Formula & Case & Method & Remark & Result \\
\hline
amorphous HfO2 with 6.7 OH per 100 Å² of surface & (cyclopentadienyl)tris(dimethylamido)zirconium adsorbed on a full inhibitor layer of butanethiol (bound by BuSH + OH* → C4H9S* + H2O; 3.3 per nm²), 1.19 nm² cell & transition-state theory on r²SCAN+rVV10 & not checked against measurements; one patch of a glass that a learned potential made; with estimated vibrations & Arrhenius activation energy of molecular desorption (250 °C) 0.69 eV; log10 of the prefactor of molecular desorption in s⁻¹ (250 °C) 19.0; log10 of the rate constant of molecular desorption in s⁻¹ (150 °C) 10.7; log10 of the rate constant of molecular desorption in s⁻¹ (250 °C) 12.3 \\
amorphous SiO2 with 4.1 OH per 100 Å² of surface & bis(1-dimethylamino-2-propoxo)nickel adsorbed, 1.45 nm² cell & transition-state theory on HSE06-D3(BJ)//r²SCAN+rVV10 & not checked against measurements; one patch of a glass that a learned potential made; the slab has a lower form & Arrhenius activation energy of molecular desorption (250 °C) 2.00 eV; log10 of the rate constant of molecular desorption in s⁻¹ (150 °C) -4.7; log10 of the rate constant of molecular desorption in s⁻¹ (250 °C) -0.1; log10 of the rate constant of molecular desorption in s⁻¹ (350 °C) 2.9; log10 of the rate constant of molecular desorption in s⁻¹ (450 °C) 5.1 \\
bare Ru(0001) surface & tris(acetylacetonato)rhodium adsorbed on a full inhibitor layer of (dimethylamino)trimethylsilane (bound by SiMe3(NMe2) → SiC5H14N* + ½ H2; 1.9 per nm²), less one molecule per cell,, 1.57 nm² cell & transition-state theory on r²SCAN+rVV10 & not checked against measurements; with estimated vibrations & Arrhenius activation energy of molecular desorption (250 °C) 2.30 eV; log10 of the prefactor of molecular desorption in s⁻¹ (250 °C) 22.8; log10 of the rate constant of molecular desorption in s⁻¹ (150 °C) -4.6; log10 of the rate constant of molecular desorption in s⁻¹ (250 °C) 0.6; log10 of the rate constant of molecular desorption in s⁻¹ (350 °C) 4.2 \\
bare W(110) surface & MoO2Cl2 adsorbed on a full inhibitor layer of aniline (bound by aniline → C6H6N* + ½ H2; 2.7 per nm²), less one molecule per cell,, 1.48 nm² cell & transition-state theory on optB88-vdW//r²SCAN+rVV10 & not checked against measurements; with estimated vibrations & Arrhenius activation energy of molecular desorption (400 °C) 5.08 eV; log10 of the rate constant of molecular desorption in s⁻¹ (250 °C) -30.9; log10 of the rate constant of molecular desorption in s⁻¹ (400 °C) -20.0; log10 of the rate constant of molecular desorption in s⁻¹ (550 °C) -13.1 \\
TiN(111), with a full layer of O in the places of the next N, and H on one O in three, carrying the product of O-H* + RuCpEt(CO)2 → O-RuEt(CO)2* + CpH & H2 adsorbed, 0.93 nm² cell & transition-state theory on rev-vdW-DF2//r²SCAN+rVV10 & not checked against measurements; the precursor's own reaction is doubtful & Arrhenius activation energy of molecular desorption (250 °C) 0.01 eV; log10 of the rate constant of molecular desorption in s⁻¹ (150 °C) 12.9; log10 of the rate constant of molecular desorption in s⁻¹ (250 °C) 12.9; log10 of the rate constant of molecular desorption in s⁻¹ (350 °C) 12.9; log10 of the rate constant of molecular desorption in s⁻¹ (450 °C) 12.9 \\
La2O3(0001) (hexagonal, hydroxylated, 10.0 OH/nm²) & RuO4 adsorbed, 1.20 nm² cell & transition-state theory on r²SCAN+rVV10 & not checked against measurements; an electron probably moves on adsorption; its electronic state is in doubt; the slab has a lower form; the surface has many forms, and lower ones may exist & Arrhenius activation energy of molecular desorption (250 °C) 0.95 eV; log10 of the prefactor of molecular desorption in s⁻¹ (250 °C) 16.2; log10 of the rate constant of molecular desorption in s⁻¹ (150 °C) 4.8; log10 of the rate constant of molecular desorption in s⁻¹ (250 °C) 7.0; log10 of the rate constant of molecular desorption in s⁻¹ (350 °C) 8.4; log10 of the rate constant of molecular desorption in s⁻¹ (450 °C) 9.5 \\
amorphous Si3N4 with 4.3 NH2 and 4.3 NH per 100 Å² of surface & MoCl5 adsorbed on a full inhibitor layer of phenol (bound by phenol → C6H5O* + H*; 1.7 per nm²), less one molecule per cell,, 1.16 nm² cell & transition-state theory on HSE06-D3(BJ)//r²SCAN+rVV10 & not checked against measurements; its electronic state is in doubt; one patch of a glass that a learned potential made; the slab has a lower form; with estimated vibrations & Arrhenius activation energy of molecular desorption (400 °C) 1.68 eV; log10 of the rate constant of molecular desorption in s⁻¹ (250 °C) 3.1; log10 of the rate constant of molecular desorption in s⁻¹ (400 °C) 6.7; log10 of the rate constant of molecular desorption in s⁻¹ (550 °C) 9.0 \\